ωB97M-V//ωB97X-D3(BJ) predicts that gaseous GaMe2 (name: dimethylgallium) has an RMS radius of the excess-electron orbital in the relaxed anion of 2.2 angstrom.

ωB97M-V//ωB97X-D3(BJ) predicts that gaseous SiOFBr (name: bromofluorooxosilicon) has an RMS radius of the excess-electron orbital in the relaxed anion of 1.9 angstrom.

ωB97M-V//ωB97X-D3(BJ) predicts that gaseous InMe2(NMe3) (name: dimethyl(trimethylamine)indium) has an RMS radius of the excess-electron orbital in the relaxed anion of 2.3 angstrom.

ωB97M-V//ωB97X-D3(BJ) gives gaseous GeCl(NH2)3 (name: triaminochlorogermane) an RMS radius of the excess-electron orbital in the relaxed anion of 2.1 angstrom.

ωB97M-V//ωB97X-D3(BJ) gives gaseous GaEt2 (name: diethylgallium) an RMS radius of the excess-electron orbital in the relaxed anion of 2.2 angstrom.

ωB97M-V//ωB97X-D3(BJ) gives gaseous AlMe2(OAc) (name: (acetato)dimethylaluminium) (remark: the ion is at best metastable) an RMS radius of the excess-electron orbital in the relaxed anion of 1.8 angstrom.

ωB97M-V//ωB97X-D3(BJ) predicts that gaseous InMe2(SH) (name: dimethyl(sulfanyl)indium) has an RMS radius of the excess-electron orbital in the relaxed anion of 2.3 angstrom.

ωB97M-V//ωB97X-D3(BJ) predicts that gaseous Rh(Me-amd)(CO)2 (name: dicarbonyl(N,N'-dimethylacetamidinato)rhodium) has an RMS radius of the excess-electron orbital in the relaxed anion of 2.1 angstrom.